Simulation summary

At the DFT-PBEsol level, As3Ba2I3Ra4 in P-1 (remark: doubtful) shows a directional harmonic mean hole mass ⟨1/mh*⟩⁻¹ of 1.260 m_e.
At the DFT (LDA) level, Ba2NbO6Ti in Fm-3m (P = 6 GPa) shows an average DOS within approximately ±0.2 eV of the Fermi level of 0.204 states/eV per atom.